Simulation summary

Compound  Space group  Case  Theory  Remark  ⁹¹Zr quadrupole coupling constant CQ [MHz]
HfZrO4  Pc  Cr on Hf's site, polar orthorhombic phase, Hf and Zr in alternate (001) planes, charge +1, spin 1/2, about C1 symmetry, nucleus: Zr with 7 O at 2.03 to 2.30 Å, 3.33 Å from the atom with the most spin  r²SCAN on HSE06 geometries  not checked against measurements; may be spin-contaminated  -30.7